DFT results

When ordered Ga0.75Al0.25P (No. 8) is calculated with HSE06@PBE, the theoretical E_g is 2.27 eV. We ran HSEsol on Y2TaSbO8 (Cm) and found that its theoretical E_g is 4.82 eV.